Simulation summary

harmonic transition-state theory on rev-vdW-DF2 gives the reaction CH3CH2OH* → CH3CH2O* + H* on Mo(110) (remark: this method missed its lab check on barriers) a log10 of the rate constant of the forward reaction in s⁻¹ at 200 °C of 12.0, a log10 of the rate constant of the forward reaction in s⁻¹ at 300 °C of 12.2, a log10 of the rate constant of the forward reaction in s⁻¹ at 400 °C of 12.3, a log10 of the reverse reaction rate per site in s⁻¹ at unit coverages and 300 °C of -2.4 and a log10 of the reactive sticking probability at 300 °C of 0.0.
harmonic transition-state theory on rev-vdW-DF2 predicts that the reaction CH3CH2OH* → CH2CH2OH* + H* on Ru(0001) precovered with 1.9 (EtCp) per nm² (1.59 nm² cell) (remark: this method missed its lab check on clean surfaces' barriers; any barrier to entering the layer is left out) has a log10 of the reactive sticking probability at 300 °C, assuming no blocking by the layer of -6.0.
r²SCAN predicts that the bcc Mo(110) / Y-terminated C15 Al2Y(111) junction (listed from the bottom up, matched at 23:6 surface cells, strained by up to 1.5%, each crystal's close-packed rows turned from the last one's by 9°) (remark: this method missed its lab check; an idealized interface) has a Wad (Al2Y on Mo) of 2.74 J/m^2.
HSE06 on r2SCAN+rVV10 geometries gives wurtzite AlN with Zn on 8.33% of the cation sites and Zr on 8.33% of the cation sites ((0001) film at 0% biaxial strain, one quasi-random Al40Zn4Zr4N48 cell) (remark: this method missed its lab check) a calculated band gap (counting any defect levels) of 3.53 eV.
r2SCAN+rVV10 predicts that wurtzite AlN with 8.33% Mg and 8.33% Si on the cation sublattice (stress-free, one quasi-random Al40Mg4Si4N48 cell) has an ε⊥^S (static, E ⊥ c) of 7.94 and a c-axis static dielectric constant, strain-clamped of 9.31.
r²SCAN gives a freestanding 0.61 nm (110) film of nickel monoaluminide (#221) (3 atomic layers, with 8.6 F atoms/nm² adsorbed in an ordered layer on the top face, 300 K, current along [001]) (remark: not checked against measurements) a Sharvin conductance per unit width of 6.48 G₀/nm, a ballistic Landauer conductance per cross-sectional area G/A of 0.827 ×10¹⁵ S/m², a (G_bal/A)/(G_bal/A)_bulk of 0.838, a CRTA conductivity divided by the bulk value at identical τ of 0.481 and a ballistic conductance ratio G/G_clean (same crystallographic direction) of 0.697.
ωB97M-V/SMD//B3LYP-D4 with no outer waters and a literature proton hydration energy gives the aqueous half-reaction [Cu(C6H5O7)(H2O)3]⁻ + e⁻ ⇌ [Cu(C6H5O7)(H2O)]²⁻ + 2 H2O (ligand, in any protonation state: citrate) (remark: this method missed its lab check; the method's mean absolute error on like measurements is 0.49 V) a standard-state reduction potential referenced to SHE of 0.10 V.
rev-vdW-DF2//r2SCAN+rVV10 gives the reaction SiH4(g) → SiH3* + H* (dissociative adsorption; SiH3 goes to the Ge atom and H to the Si atom) at neighbouring atoms of two dimers in one row (bare Si and bare Ge) on clean Si(001)-2×1 (2.36 nm² cell) (remark: r2SCAN+rVV10 missed its lab check on barriers; a state with two lone dangling bonds may have a lower, spin-polarized form) an activation energy from the adsorbed state of 0.53 eV, a saddle-point energy relative to the separated reactants of 0.16 eV, a backward reaction barrier of 1.51 eV and an overall kinetic barrier (largest cumulative energy climb between any state and a later one) of 0.53 eV.
CCSD(T)//PBE0-D3(BJ) predicts that the gas-phase reaction Mg(dmap)2 → Mg(dmap) + dmap (dmap: 1-dimethylamino-2-propoxo) (remark: not checked against measurements) has a DH_298 (bond dissociation enthalpy) of 508.9 kJ mol⁻¹.
RPBE-D3//r2SCAN+rVV10 gives atomic O adsorbed on a free monolayer of MoSe2 (coverage 0.66 per nm²) (remark: not checked against measurements) an adsorption energy (negative if bound) of -2.28 eV and an adsorption energy using one-half the total energy of free O2 as the zero of 0.61 eV.
r2SCAN+rVV10//rev-vdW-DF2 gives H2O(ads) → OH(ads) + H(ads) on Ni-terminated δ-Ni2Si(100) (axes b < a < c) (remark: not checked against measurements) a ΔrE for separately adsorbed species of -0.33 eV.
ωB97M-V/SMD//B3LYP-D4 with 12 explicit outer waters predicts that the aqueous equilibrium [Cr(NH3)2(H2O)4]³⁺ ⇌ [Cr(NH3)2(OH)(H2O)3]²⁺ + H⁺ (remark: this method missed its lab check; the method's mean absolute error on like measurements is 1.6 log units) has an ionisation constant pKa at 25 °C of 3.9 and a standard reaction free energy ΔG° at 25 °C of 22.1 kJ mol⁻¹.
optB88-vdW//rev-vdW-DF2 gives the surface reaction SiH3Cl_ads → SiH2Cl_ads + H_ads on CoSi2(110), Co/Si termination (remark: not checked against measurements) a ΔrE for separately adsorbed species of -0.77 eV.
HSE predicts that O vacancy in the vicinity of the a-In3GaZn2O8/a-HfO2 interface (2.5 Å into the amorphous In3GaZn2O8 from interface 1, at a site bonded to 3 In + 1 Zn) (remark: one site in one model; this method missed its lab check) has an isotropic HFCC (115In) of the atom with the largest spin population, charge state +1 of 3244.2 MHz.
r2SCAN+rVV10 predicts that polar o-HfO2 (Pca2_1) with a cation sublattice that is 6.25% Mo and 3.12% vacant, the vacancies compensating the Mo (stress-free, one quasi-random Hf29Mo2O64 cell) (remark: not checked against measurements) has an average high-frequency dielectric constant ε∞ of 4.95.
ωB97M-V//r2SCAN+rVV10 predicts that MoCl5 on a-SiO2 with 2.1 OSiMe3 and 2.1 OH per nm² (coverage 0.69 per nm², intact) (remark: not checked against measurements; distant slab atoms move, so it may depend on the cell's size; one small patch, and a learned potential made the glass; the surface is metastable, as it has a lower form) has an adsorption energy (negative if bound) of -0.98 eV.